compound  case  functional  remark  result
unsupported (011) nanosheet comprising 8 cationic layers of orthorhombic Pca21-HfO2  polar along c, each face carrying 1 H2O per 37 Å² cell, with 1 H⁺ fewer on the positive face and 1 more on the negative face  one-shot HSE06 on r2SCAN+rVV10 orbitals and geometries  not checked against measurements  γ_surf (mean of both faces, relative to the crystal and free H2O at 0 K) 0.82 J/m2; energy measured from the monoclinic (P21/c) bulk and a reservoir of free H2O at 0 K 308.4 meV per cation; ΔE_bulk of the parent phase relative to the m-phase (P21/c) 71.9 meV per cation
a free-standing (111) film of 3 cation layers cut from monoclinic (P21/c) ZrO2  bare  PBEsol on r2SCAN+rVV10 geometries  not checked against measurements  γ_surf (mean of both faces) 1.27 J/m2; relative energy ΔE referenced to monoclinic P21/c bulk 650.8 meV per cation; size of the vacuum-level shift from one face to the other 0.00 eV
freestanding Hf0.5Zr0.5O2 membrane with (-101) faces and 8 cation layers, derived from the monoclinic P21/c polymorph  Hf and Zr occupying alternate planes, +1.5% equibiaxial strain, adsorbate-free  HSE06 on r2SCAN+rVV10 geometries  not checked against measurements  γ_surf (mean of both faces, relative to the equally strained crystal) 1.34 J/m2; energy with respect to strain-free monoclinic bulk (P21/c) 401.0 meV per cation; relative energy of the identically strained bulk counterpart (unstrained monoclinic P21/c bulk taken as zero) 23.9 meV per cation; size of the vacuum-level shift from one face to the other 0.00 eV